Computed values

r²SCAN predicts that Sc₄Ge₂O in I4/mmm, No. 139 has a reflectance dip wavelength of 720 nm and a reflectivity at the dip wavelength of 41 %.
r²SCAN predicts that SrCu₂In₂ in C2/m, No. 12 has a reflectance dip wavelength of 500 nm and a reflectivity at the dip wavelength of 47 %.
r²SCAN gives Ca₄PtAu in P4/mmm, No. 123 a reflectance dip wavelength of 430 nm and a reflectivity at the dip wavelength of 51 %.
r²SCAN predicts that Ca5Au6 in Immm has a reflectance dip wavelength of 510 nm and a reflectivity at the dip wavelength of 35 %.
r²SCAN predicts that Sc₂Mg₂Ag₃Zn in P-4m2, No. 115 has a reflectance dip wavelength of 460 nm and a reflectivity at the dip wavelength of 40 %.
r²SCAN gives La₃Pt₇Si₄ in C2/m, No. 12 a reflectance dip wavelength of 660 nm and a reflectivity at the dip wavelength of 45 %.
r²SCAN gives Mg₂PtGe in P2₁/m, No. 11 a reflectance dip wavelength of 520 nm and a reflectivity at the dip wavelength of 41 %.
r²SCAN predicts that BaFeSi₃ in I4mm, No. 107 has a reflectance dip wavelength of 560 nm and a reflectivity at the dip wavelength of 44 %.
r2SCAN+rVV10 predicts that ScTe in Fm-3m, No. 225 has a reflectance dip wavelength of 570 nm and a reflectivity at the dip wavelength of 9 %.
r²SCAN gives ordered Hf₀.₇₅Zr₀.₂₅ in P6₃/mmc, No. 194 a reflectance dip wavelength of 650 nm and a reflectivity at the dip wavelength of 55 %.
r²SCAN gives Ni2Al2Si in P-3m1 a reflectance dip wavelength of 740 nm and a reflectivity at the dip wavelength of 43 %.
r²SCAN gives Sc₄GaCSb in Cmcm, No. 63 a reflectance dip wavelength of 560 nm and a reflectivity at the dip wavelength of 40 %.